cubic Ba<sub>2</sub>TaMoO<sub>6</sub> (space group Fm-3m), external pressure of 10 GPa
functional: PBEsol
atomic volume: 12.6 Å³ per atom

antiperovskite Co<sub>4</sub>N
functional: SCAN
atomic volume: 10.2 Å³ per atom